1. CaSi6N8 in Imm2, No. 44: PBEsol effective mass of electrons 1.46 mₑ